According to r2SCAN ΔSCF on r2SCAN+rVV10 geometries, a surface Rh atom (bonded to 9 Rh, and to Mo of the adsorbate; 0.1 Å above the adsorbate-free surface's top heavy atom) beside the adsorbed product of the step MoO2Cl2 → MoO2Cl* + Cl* on bare Rh(111) (coverage 1.01 per nm²) (remark: its lab check passed, but had no case like this; the product may have lower forms) has a Rh 3d5/2 BE (vs. EF, one-point calibration to experiment) of 307.16 eV, a Rh 3d5/2 binding energy shift relative to the substrate peak of -0.06 eV, a Rh 3d5/2 initial-state shift vs. the substrate line of -0.28 eV and a screening component of the substrate-referenced rhodium 3d5/2 binding-energy shift of 0.22 eV.